## aqueous cleavage of the Si-O bond of Si(OH)3-OGe(OH)3 (a cluster model of SiGe's oxide) by HF with H3PO4, 3 additional explicit water molecules, 1 M preassociated etchant, associative pathway
PBE0-D3(BJ)/SMD//B3LYP-D4 results
remark: this method missed its lab check
Gibbs free energy of the reactant complex relative to the separated reactants at 25 °C: 7.5 kJ mol⁻¹
ΔG_TS1 referenced to the separate reactants (Si–F bond making and H transfer, T = 25 °C): 53.1 kJ mol⁻¹
ΔG for forming the first intermediate, an adduct, from the separate reactants at 25 °C: 27.2 kJ mol⁻¹
Gibbs free energy of the second transition state (H transfer) relative to the separated reactants at 25 °C: 27.7 kJ mol⁻¹
relative Gibbs energy of the adduct INT2 (25 °C, separated reactants as zero): 16.8 kJ mol⁻¹
Gibbs energy ΔG of the Si–O bond-breaking transition state TS3 at 25 °C referenced to infinitely separated reactants: 24.1 kJ mol⁻¹

## F⁻-induced rupture of the Si–Si bond in the model silicon cluster SiF₃-SiH₃ in water with NH₄⁺ present, 3 additional explicit water molecules, 1 M preassociated etchant, associative pathway
ωB97M-V/SMD//B3LYP-D4 results
remark: this method missed its lab check
Gibbs free energy of the reactant complex relative to the separated reactants at 25 °C: 26.8 kJ mol⁻¹
ΔG for forming the first intermediate, an adduct, from the separate reactants at 25 °C: -28.0 kJ mol⁻¹
Gibbs free energy of TS2 (Si–O bond formation) relative to the separated reactants at 25 °C: -3.5 kJ mol⁻¹
relative Gibbs energy of the adduct INT2 (25 °C, separated reactants as zero): -7.8 kJ mol⁻¹
ΔG of the third saddle point relative to separated reactants, breaking of the Si-Si bond, 25 °C: 53.6 kJ mol⁻¹
Gibbs free energy of intermediate 3 (bond cleaved, new group on the central atom) relative to the separated reactants at 25 °C: 38.5 kJ mol⁻¹

## aqueous cleavage of the Sn-O bond of Sn(OH)3-OIn(OH)2(H2O) (a cluster model of an oxide of In, Ga, Zn or Sn, such as IGZO or ITO) by F⁻, pathway with the entering group first bound to the metal, at 1 M etchant with 3 more explicit waters
r2SCAN-D4/SMD//B3LYP-D4 results
remark: this method missed its lab check; includes the metal's uptake of water; the metal may hold too few waters; forms with a further bridge, which can be much lower, were left out
Gibbs free energy of the reactant complex relative to the separated reactants at 25 °C: -96.6 kJ mol⁻¹
G(TS1) − G(separated reactants) for Sn–F formation at 25 °C: -58.1 kJ mol⁻¹
Gibbs energy with respect to the infinitely separated reactants of the intermediate with the bond intact and a new group other than water coordinated to the metal at 25 °C: -116.5 kJ mol⁻¹
Gibbs free energy of the product complex relative to the separated reactants at 25 °C: -90.4 kJ mol⁻¹

## H₂PO₄⁻-mediated Si–N bond breaking in the Si(NH₂)(OH)₂-NH₂ cluster model of silicon nitride in water, 3 added explicit waters, c(etchant) = 1 mol/L, along the associative path
LC-ωPBE-D3(BJ)/SMD//B3LYP-D4 results
remark: this method missed its lab check
Gibbs free energy of the reactant complex relative to the separated reactants at 25 °C: 4.6 kJ mol⁻¹
G(TS1) − G(separated reactants) for Si–O formation at 25 °C: 25.1 kJ mol⁻¹
ΔG for forming the first intermediate, an adduct, from the separate reactants at 25 °C: 17.1 kJ mol⁻¹
Gibbs free energy of the second transition state (H transfer) relative to the separated reactants at 25 °C: 21.2 kJ mol⁻¹
relative Gibbs energy of the adduct INT2 (25 °C, separated reactants as zero): -30.2 kJ mol⁻¹
Gibbs energy ΔG of the Si–N bond-breaking transition state TS3 at 25 °C referenced to infinitely separated reactants: -16.1 kJ mol⁻¹

## the aqueous cleavage of the Ge-Ge bond of GeH(GeH3)2-GeH3 (a cluster model of germanium) by HF with H3O⁺, 3 further explicit waters, etchant at 1 mol/L, its parts already together, dissociative path
PBE0-D3(BJ)/SMD//B3LYP-D4 results
remark: this method missed its lab check; a structure keeps a stray imaginary mode
Gibbs free energy of the reactant complex relative to the separated reactants at 25 °C: 25.6 kJ mol⁻¹

## NH₃-assisted hydrolysis of the Si–N bond in the silicon nitride cluster model Si(NH₂)(OH)₂-NH₂ in aqueous solution, 3 added explicit waters, c(etchant) = 1 mol/L, along the associative path
r2SCAN-D4/SMD//B3LYP-D4 results
remark: this method missed its lab check
Gibbs free energy of the reactant complex relative to the separated reactants at 25 °C: 8.7 kJ mol⁻¹
ΔG_TS1 referenced to the separate reactants (Si–O bond making and H transfer, T = 25 °C): 41.2 kJ mol⁻¹
ΔG for forming the first intermediate, an adduct, from the separate reactants at 25 °C: 3.8 kJ mol⁻¹
relative Gibbs energy of the adduct INT2 (25 °C, separated reactants as zero): -10.0 kJ mol⁻¹
Gibbs energy ΔG of the Si–N bond-breaking transition state TS3 at 25 °C referenced to infinitely separated reactants: 0.5 kJ mol⁻¹
Gibbs free energy of the product complex relative to the separated reactants at 25 °C: -52.1 kJ mol⁻¹

## the aqueous cleavage of the Si-Si bond of SiHF-Si on an edge of a ten-atom cage cut from silicon and capped with H, as on a (100) face (a cluster model of silicon) by water (helped by H3PO4), 3 further explicit waters, etchant at 1 mol/L, associative path
ωB97M-V/C-PCM//B3LYP-D4 results
remark: this method missed its lab check
Gibbs free energy of the reactant complex relative to the separated reactants at 25 °C: 33.4 kJ mol⁻¹
ΔG_TS1 referenced to the separate reactants (Si–O bond making and H transfer, T = 25 °C): 85.3 kJ mol⁻¹
ΔG for forming the first intermediate, an adduct, from the separate reactants at 25 °C: 72.9 kJ mol⁻¹
free energy of the Si–Si cleavage transition state TS2 at 25 °C relative to the reactants at infinite separation: 91.6 kJ mol⁻¹
relative free energy of the bond-cleaved second intermediate bearing a new group on its center (25 °C, sum of isolated reactants set to zero): 84.5 kJ mol⁻¹
relative free energy of TS3 (3 H transfers, 25 °C, isolated reactants = 0): 107.3 kJ mol⁻¹

## two-HF pathway for Si–N cleavage of the silicon nitride model cluster Si(NH₂)(OH)₂-N(SiH₃)₂ in water, 3 additional explicit water molecules, 1 M preassociated etchant, associative pathway
LC-ωPBE-D3(BJ)/SMD//B3LYP-D4 results
remark: this method missed its lab check
Gibbs free energy of the reactant complex relative to the separated reactants at 25 °C: -9.8 kJ mol⁻¹
G(TS1) − G(separated reactants) for Si–F formation at 25 °C: 10.6 kJ mol⁻¹
ΔG for forming the first intermediate, an adduct, from the separate reactants at 25 °C: -23.3 kJ mol⁻¹
relative Gibbs energy of TS2 (Si-F formation and H transfer, 25 °C, separated reactants = 0): 10.3 kJ mol⁻¹
relative Gibbs energy of the adduct INT2 (25 °C, separated reactants as zero): -8.3 kJ mol⁻¹
relative free energy of TS3 (2 H transfers, 25 °C, isolated reactants = 0): -4.9 kJ mol⁻¹

## the aqueous cleavage of the Si-N bond of SiCl(OH)2-NHSiH3 (a cluster model of nitride with leftover Cl) by two HF, 3 further explicit waters, etchant at 1 mol/L, its parts already together, associative path
LC-ωPBE-D3(BJ)/SMD//B3LYP-D4 results
remark: this method missed its lab check
Gibbs free energy of the reactant complex relative to the separated reactants at 25 °C: 25.9 kJ mol⁻¹
Gibbs activation energy ΔG‡ of TS1 measured from the separate reactants (2 H transfers with formation of the Si-F bond, 25 °C): 53.5 kJ mol⁻¹
ΔG for forming the first intermediate, an adduct, from the separate reactants at 25 °C: 17.9 kJ mol⁻¹
Gibbs free energy of the second transition state (H transfer) relative to the separated reactants at 25 °C: 18.3 kJ mol⁻¹
relative Gibbs energy of the adduct INT2 (25 °C, separated reactants as zero): -12.8 kJ mol⁻¹
Gibbs energy ΔG of the Si–N bond-breaking transition state TS3 at 25 °C referenced to infinitely separated reactants: 9.8 kJ mol⁻¹

## B-O hydrolysis step in the dissolution of borosilicate glass by liquid water (cluster model B(OH)₂-OSi(OH)₃), +6 explicit H2O, pure H2O, associative
PBE0-D3(BJ)/SMD//B3LYP-D4 results
remark: this method missed its lab check
Gibbs free energy of the reactant complex relative to the separated reactants at 25 °C: 0.4 kJ mol⁻¹
G(TS1) − G(separated reactants) for B–O formation at 25 °C: 33.5 kJ mol⁻¹
ΔG for forming the first intermediate, an adduct, from the separate reactants at 25 °C: 22.9 kJ mol⁻¹
relative Gibbs energy of the adduct INT2 (25 °C, separated reactants as zero): 23.2 kJ mol⁻¹
Gibbs energy ΔG of transition state 3 (hydrogen transfer step) with respect to infinitely separated reactants at 25 °C: 35.4 kJ mol⁻¹
ΔG(INT3, adduct) vs. separated reactants at 25 °C: 35.7 kJ mol⁻¹

## the aqueous cleavage of the Si-O bond of Si(OSiH3)3-OH (a cluster model of SiO2) by water (helped by H2PO4⁻), 3 further explicit waters, etchant at 1 mol/L, associative path
ωB97M-V/SMD//B3LYP-D4 results
remark: this method missed its lab check
Gibbs free energy of the reactant complex relative to the separated reactants at 25 °C: 16.5 kJ mol⁻¹
G(TS1) − G(separated reactants) for Si–O formation at 25 °C: 52.5 kJ mol⁻¹
ΔG for forming the first intermediate, an adduct, from the separate reactants at 25 °C: 50.7 kJ mol⁻¹
Gibbs free energy of the second transition state (H transfer) relative to the separated reactants at 25 °C: 56.1 kJ mol⁻¹
relative Gibbs energy of the adduct INT2 (25 °C, separated reactants as zero): 55.5 kJ mol⁻¹
ΔG(INT3, adduct) vs. separated reactants at 25 °C: 51.7 kJ mol⁻¹

## aqueous cleavage of the Ge-Ge bond of Ge(OH)-Ge at a corner of a ten-atom cage cut from germanium and capped with H, as on a (111) face (a cluster model of germanium) by F⁻, explicit solvation by 3 extra waters, 1 molar etchant, direct channel, not via an adduct
ωB97M-V/SMD//B3LYP-D4 results
remark: this method missed its lab check
Gibbs free energy of the reactant complex relative to the separated reactants at 25 °C: 26.5 kJ mol⁻¹
Gibbs free energy of the intermediate (bond cleaved, new group on the central atom) relative to the separated reactants at 25 °C: 99.0 kJ mol⁻¹
Gibbs free energy of the second transition state (H transfer) relative to the separated reactants at 25 °C: 141.9 kJ mol⁻¹
Gibbs free energy of the product complex relative to the separated reactants at 25 °C: 62.5 kJ mol⁻¹

## aqueous cleavage of the Ge-Ge bond of GeH3-GeH3 (a cluster model of germanium) by HF2⁻ with NH4⁺, explicit solvation by 3 extra waters, 1 molar etchant in preassociated form, direct channel, not via an adduct
r2SCAN-D4/SMD//B3LYP-D4 results
remark: this method missed its lab check
Gibbs free energy of the reactant complex relative to the separated reactants at 25 °C: 33.1 kJ mol⁻¹
transition-state Gibbs energy measured from the separated reactants, for formation of the Ge-F bond, breaking of the Ge-Ge bond and transfer of H, 25 °C: 143.7 kJ mol⁻¹
Gibbs free energy of the product complex relative to the separated reactants at 25 °C: 34.8 kJ mol⁻¹

## reaction Si(OH)₃-OSn(OH)₃ + H2O assisted by H₃PO₄ (aqueous Si–O cleavage, Sn silicate cluster model), 3 added explicit waters, c(etchant) = 1 mol/L, along the associative path
r2SCAN-D4/SMD//B3LYP-D4 results
remark: this method missed its lab check; includes the metal's uptake of water; the metal may hold too few waters; forms with a further bridge, which can be much lower, were left out
Gibbs free energy of the reactant complex relative to the separated reactants at 25 °C: -63.7 kJ mol⁻¹
ΔG for forming the first intermediate, an adduct, from the separate reactants at 25 °C: -7.3 kJ mol⁻¹

## the aqueous cleavage of the Si-O bond of Si(CH2Cl)(CH3)2-OSiH3 (a cluster model of a silylated oxide or low-k film) by OH⁻, 3 further explicit waters, etchant at 1 mol/L, associative path
LC-ωPBE-D3(BJ)/SMD//B3LYP-D4 results
remark: this method missed its lab check
Gibbs free energy of the reactant complex relative to the separated reactants at 25 °C: 32.7 kJ mol⁻¹
G(TS1) − G(separated reactants) for Si–O formation at 25 °C: 73.5 kJ mol⁻¹
free energy ΔG of the reaction intermediate referenced to infinitely separated reactants (adduct, 25 °C): 61.8 kJ mol⁻¹
Gibbs free energy of TS2 (Si–O bond cleavage) relative to the separated reactants at 25 °C: 69.2 kJ mol⁻¹
Gibbs free energy of the product complex relative to the separated reactants at 25 °C: 7.0 kJ mol⁻¹

## reaction of aqueous OH⁻ with Si(SiH₃)₃-Br (a cluster model of Si after halogen etching) that breaks the Si-Br bond, explicit solvation by 2 extra waters, 1 molar etchant, direct channel, not via an adduct
LC-ωPBE-D3(BJ)/SMD//B3LYP-D4 results
remark: this method missed its lab check
Gibbs free energy of the reactant complex relative to the separated reactants at 25 °C: 33.4 kJ mol⁻¹
Gibbs free energy of the product complex relative to the separated reactants at 25 °C: -88.3 kJ mol⁻¹